Calculated properties

Q: What does WC give for Rb2SrSe2O8 [R-3m]?
A: The electron band mass is 0.53 m₀.

Task: estimate the r2SCAN+D3(BJ) result for trigonal HfMo2O8 (hafnium molybdate) [No. 164].
Answer: electron band mass 0.91 m₀

Task: estimate the GGA-PBEsol result for monoclinic PdKCsO2 [No. 12].
Answer: electron band mass 1.56 m₀

Task: estimate the HSE result for orthorhombic Al5P3As2 [No. 44] (remark: doubtful).
Answer: electron band mass 0.32 m₀

Q: What does r²SCAN give for trigonal Sc2O2S (scandium oxysulfide) [No. 164]?
A: The electron band mass is 0.80 m₀.

Task: estimate the GGA-PBEsol result for Ge3Si [P-4m2] (at 8 GPa) (remark: doubtful: the gap is so narrow that the bands may be inverted).
Answer: electron band mass 0.38 m₀

Task: estimate the r2SCAN+rVV10 result for orthorhombic LuTaO4 (lutetium tantalate) [No. 36].
Answer: electron band mass 1.71 m₀

Q: What does GGA-PBEsol give for tetragonal CuLi5O2Te [No. 123]?
A: The electron band mass is 0.61 m₀.

Task: estimate the TASK result for rhombohedral Ga3InZn2O8 [No. 166].
Answer: electron band mass 0.28 m₀

Task: estimate the r2SCAN+D3(BJ) result for monoclinic In2Sr3As4 [No. 12].
Answer: electron band mass 0.32 m₀

Q: What does LDA give for trigonal Rb2K2SeSO6 [No. 156] (remark: doubtful)?
A: The electron band mass is 2.96 m₀.

Task: estimate the GGA-PBEsol result for SrCa4S5 [C2/m] (remark: doubtful).
Answer: electron band mass 0.40 m₀

Q: What does MN15-L give for tetragonal AgKH3 [No. 139]?
A: The electron band mass is 0.29 m₀.

Q: What does r²SCAN give for orthorhombic TiLiKRbOF5 [No. 44] (remark: doubtful)?
A: The electron band mass is 9.02 m₀.

Q: What does r²SCAN give for CsRb3Pt2H4 [Amm2]?
A: The electron band mass is 0.40 m₀.

Q: What does LDA give for LaAgOSe [P4/nmm]?
A: The electron band mass is 0.22 m₀.

Task: estimate the BEEF-vdW result for HgAlSeI [P3m1].
Answer: electron band mass 0.25 m₀

Task: estimate the r²SCAN result for orthorhombic HfCa5BaO8 [No. 71].
Answer: electron band mass 0.69 m₀

Task: estimate the GGA-PBEsol result for cubic AlIrHfMg [No. 216].
Answer: electron band mass 1.19 m₀

Task: estimate the v2-sregTM result for tetragonal GeSi4C5 [No. 82] (remark: doubtful).
Answer: electron band mass 0.30 m₀

Task: estimate the r²SCAN result for monoclinic Ta2ScLaO8 [No. 5].
Answer: electron band mass 1.48 m₀

Q: What does LDA give for monoclinic TlRb2Cs2Br5 [No. 5] (remark: doubtful)?
A: The electron band mass is 0.59 m₀.

Task: estimate the GGA-PBEsol result for trigonal IrAgCs2Cl6 [No. 164].
Answer: electron band mass 1.35 m₀

Q: What does r²SCAN give for rhombohedral PbIn2Cl6 [No. 146] (remark: doubtful: two programs disagree under PBEsol)?
A: The electron band mass is 1.28 m₀.